Within HSE06, the (11-20) surface of InGa4As3Sb2 (R3m) (4.2 Å film) is found to have an electron affinity of 3.5 eV.
Within r2SCAN, substitutional gold on the nickel site (Au_Ni) (10-fold site) in CoNi3GeSi3 (No. 25) (1 in 12) is found to have a density of states within about 0.4 eV of the Fermi level of 0.197 states/eV per atom.
CaAgGa4 (No. 12) was studied in r2SCAN, where its density of states within about 0.4 eV of the Fermi level equals 0.324 states/eV per atom.
Substitutional nickel on the palladium site (Ni_Pd) in PdCu4 (No. 12) (1 in 6) was studied in vdW-DF3-opt1, where its density of states within about 0.4 eV of the Fermi level equals 0.352 states/eV per atom.
Within HSE06, a neutral Sb vacancy (site 4 of 5) in In7P2Sb5 (P1) (28-atom cell, from the pure elements) (remark: doubtful: it includes the strain energy of another functional's geometry) is found to have a formation energy of 2.6 eV.
a (100)-oriented LaCN2F surface (No. 63) (5.8 Å film) was studied in r²SCAN+SOC, where its ionization energy equals 4.9 eV.
Within WC, a neutral missing fluorine atom (v_F) (site 3 of 3) in CuZnF5 (No. 15) (28-atom cell, from the pure elements) (remark: not the ground state; doubtful: it includes the strain energy of another functional's geometry) is found to have a formation energy of 1.2 eV.
a (11-20)-oriented Ba2Zn2O2SeTe surface (No. 156) (10.5 Å film) was studied in HISS+SOC, where its ionization energy equals 4.7 eV.
SrCuNiF6 (No. 5) was studied in PBEsol (remark: doubtful: the gap is so narrow that the bands may be inverted), where its mean electron effective mass equals 7.88 m_e.
Within HSE06, a neutral missing tantalum atom (v_Ta) in Ta4CoSi (No. 97) (24-atom cell, from the pure elements) (remark: doubtful: it includes the strain energy of another functional's geometry) is found to have a formation energy of 4.2 eV.
Substitutional lithium on the magnesium site (Li_Mg) (site 1 of 2) in MgBiO3 (No. 146) (1 in 8) was studied in HSE06 (remark: doubtful: it includes the strain energy of another functional's geometry), where its substitution energy equals 3.2 eV.
A film with its surfaces parallel to the (110) planes of TiNbVIr (about 13 Å thick) was studied in HSE06, where its work function equals 4.5 eV.
Within HSE06, a neutral missing sulfur atom (v_S) in CdHgSSe (No. 31) (32-atom cell) is found to have a mean outward shift of the defect site's first shell of neighbours of -0.059 Å and a largest shift of a host atom of 1.368 Å.
A film with its surfaces parallel to the (100) planes of HfGeTe (about 10 Å thick, with Si for the outermost Ge) was studied in HSE06, where its computed band gap equals 0.0 eV.
Ge3Si (No. 122) was studied in r2SCAN, where its volume equals 22 Å³/atom.
Within HSE12s, Zr3Co2Au (P4/mmm) (remark: doubtful: the cells may be in different spin or electronic states, so their differences needn't come from the stated change) is found to have a density of states within about 0.4 eV of the Fermi level of 0.566 states/eV per atom.
Within r2SCAN, a (110)-oriented Fe5Sb4 surface (No. 87) (19.6 Å film) is found to have a density of states within about 0.2 eV of the Fermi level of 0.619 states/eV per atom, a spin polarisation near the Fermi level of -33.46 % and a largest spin moment on one atom of 2.648 μB.
A film with its surfaces parallel to the (100) planes of PtTe5 (about 10 Å thick, with S for the outermost Te) was studied in PBEsol, where its mean distance to the nearest neighbour equals 2.530 Å, its height between the outermost atoms equals 7.117 Å and its distance from a replaced site to the nearest atom of the rest of the film equals 2.360 Å.
Within PBEsol, a (110)-oriented V2CrMn surface (No. 225) (4.0 Å film) is found to have a computed band gap of 0.0 eV.
Within r2SCAN, a (100)-oriented WMnNi2 surface (No. 139) (5.3 Å film) is found to have a work function of 4.4 eV.
A neutral missing strontium atom (v_Sr) in Cs2Sr2PAs (No. 99) (24-atom cell) was studied in LDA (remark: doubtful: the moment doesn't fit the electron count, so bands are partly filled on this k-mesh), where its computed widest gap near the Fermi level equals 0.872 eV and its computed gap between filled and empty levels equals 0.000 eV.
Within r2SCAN, Pb4SeS2 (C2/m) is found to have a density of states within about 0.4 eV of the Fermi level of 0.349 states/eV per atom and an energy of mixing from Pb4S3 and Pb4Se3 in the R-3m structure of 1.291 meV/atom.
A neutral missing chromium atom (v_Cr) (6-fold site) in MgCr5S8 (No. 119) (28-atom cell, from the pure elements) was studied in HSE06 (remark: doubtful: it includes the strain energy of another functional's geometry), where its formation energy equals 5.3 eV.
a (11-20)-oriented KMgSbCl6 surface (No. 149) (10.0 Å film) was studied in r²SCAN+D3(BJ), where its computed band gap equals 3.4 eV.